Task: estimate the r²SCAN result for the (010) surface of α-V2O5 (Pmmn) (17.4 Å film).
Answer: surface energy σ 0.77 J/m^2

Q: What does WC give for the (110) surface of Ta2WRu (P4/mmm) (6.7 Å film) (remark: doubtful: it includes the strain energy of another functional's geometry)?
A: The surface energy σ is 3.25 J/m^2.

Task: estimate the r²SCAN result for the (11-20) face of AlSrSi (P-6m2) (8.5 Å thin film).
Answer: surface energy σ 0.99 J/m^2

Q: What does PBEsol+D3 give for the (11-20) face of Zn3MgS2Se2 (P3m1) (10.0 Å thin film) (remark: doubtful: it includes the strain energy of another functional's geometry)?
A: The surface energy σ is 0.64 J/m^2.

Q: What does PET-OMAD-S (machine-learned potential) give for the (110) face of ordered Hf0.5Ti0.5N (P4/mmm) (4.3 Å thin film)?
A: The surface energy σ is 1.37 J/m^2.

Q: What does PBEsol give for the (0001) face of ZnPd3 (P6_3/mmc) (6.8 Å thin film) (remark: doubtful: it includes the strain energy of another functional's geometry)?
A: The surface energy σ is 1.55 J/m^2.

Q: What does PBE give for the (100) face of HfCdAs2O8 (I-4m2) (6.9 Å thin film) (remark: doubtful: it includes the strain energy of another functional's geometry)?
A: The surface energy σ is 0.37 J/m^2.

Q: What does MACE-MPA-0 (machine-learned potential) give for the (010) face of orthorhombic MgGeN2 (6.7 Å thin film)?
A: The surface energy σ is 1.79 J/m^2.

Q: What does WC give for the (100) surface of InBi (P4/nmm) (12.2 Å film) (remark: doubtful: it includes the strain energy of another functional's geometry)?
A: The surface energy σ is 0.49 J/m^2.

Q: What does PET-OMat-S (machine-learned potential) give for the (10-10) face of PdPtSi (P-62m) (16.8 Å thin film)?
A: The surface energy σ is 1.50 J/m^2.

Q: What does PBE give for the (110) face of CoMoTa2 (Fm-3m) (8.8 Å thin film) (remark: doubtful: it includes the strain energy of another functional's geometry)?
A: The surface energy σ is 2.64 J/m^2.

Task: estimate the PBEsol result for the (10-10) face of Zn2CuIrLu4 (R-3m) (4.1 Å thin film).
Answer: surface energy σ 1.45 J/m^2

Task: estimate the LDA result for the (10-10) face of wurtzite InAs (3.7 Å thin film) (remark: doubtful: it includes the strain energy of another functional's geometry).
Answer: surface energy σ 0.50 J/m^2
Experimentally, InAs (F-43m) has a surface energy of 0.43 J/m² (single crystal, (110) face, indentation).

Q: What does MACE-MPA-0+D3(BJ) (machine-learned potential) give for the (110) face of B3 ZnO (4.9 Å thin film)?
A: The surface energy σ is 1.28 J/m^2.

Q: What does MACE-MPA-0 (machine-learned potential) give for the (001) face of CuTi2 (I4/mmm) (10.6 Å thin film)?
A: The surface energy σ is 2.22 J/m^2.

Task: estimate the PBE result for the (11-20) face of WSi3C4 (P3m1) (4.7 Å thin film).
Answer: surface energy σ 2.28 J/m^2

Task: estimate the LDA result for the (100) face of NbVO4 (P-42_1m) (9.4 Å thin film) (remark: doubtful: it includes the strain energy of another functional's geometry).
Answer: surface energy σ 1.42 J/m^2

Task: estimate the PBEsol result for the (001) face of anatase HfO2 (I4_1/amd) (10.5 Å thin film).
Answer: surface energy σ 1.36 J/m^2

Task: estimate the MACE-MPA-0 (machine-learned potential) result for the (110) face of Mo2Ta2HfC5 (C2/m) (8.9 Å thin film).
Answer: surface energy σ 2.69 J/m^2

Q: What does EAM (force field) give for the (110) face of ordered W0.25Mo0.75 (P4/mmm) (8.9 Å thin film)?
A: The surface energy σ is 2.28 J/m^2.

Q: What does PBE give for the (010) face of ordered GeS0.2Te0.8 (Cm) (4.2 Å thin film)?
A: The surface energy σ is 0.17 J/m^2.

Task: estimate the PBEsol result for the (100) face of TiSi (Cmmm) (7.2 Å thin film).
Answer: surface energy σ 1.74 J/m^2

Task: estimate the PBE result for the (11-20) surface of TiNbC (P3m1) (6.2 Å film).
Answer: surface energy σ 2.76 J/m^2

Task: estimate the r²SCAN result for the (010) face of D011 Al3Ni (7.3 Å thin film) (remark: doubtful: it includes the strain energy of another functional's geometry).
Answer: surface energy σ 1.70 J/m^2

Q: What does PBEsol give for the (010) surface of CdHg2Te3 (Imm2) (20.7 Å film)?
A: The surface energy σ is 0.18 J/m^2.

Task: estimate the r²SCAN result for the (11-20) face of B2NP (R3m) (8.6 Å thin film).
Answer: surface energy σ 0.46 J/m^2

Q: What does PET-OMat-S (machine-learned potential) give for the (11-20) face of O3-CoNaO2 (R-3m) (4.3 Å thin film)?
A: The surface energy σ is 1.02 J/m^2.

Q: What does MACE-MPA-0 (machine-learned potential) give for the (100) face of ordered W0.5Mo0.5Si2 (C2/m) (4.1 Å thin film)?
A: The surface energy σ is 2.11 J/m^2.

Task: estimate the r2SCAN+SOC result for the (11-20) face of HfTiCN (R3m) (4.7 Å thin film) (remark: doubtful: it includes the strain energy of another functional's geometry).
Answer: surface energy σ 3.51 J/m^2

Task: estimate the PBEsol result for the (010) face of W3Ge2Si4 (Fmm2) (6.9 Å thin film).
Answer: surface energy σ 2.15 J/m^2

Task: estimate the r²SCAN result for the (100) face of Zr5C2N3 (C2/m) (10.9 Å thin film) (remark: doubtful: it includes the strain energy of another functional's geometry).
Answer: surface energy σ 2.04 J/m^2

Q: What does r²SCAN give for the (11-20) face of BeGeAs2 (R3m) (7.6 Å thin film) (remark: doubtful: it includes the strain energy of another functional's geometry)?
A: The surface energy σ is 0.81 J/m^2.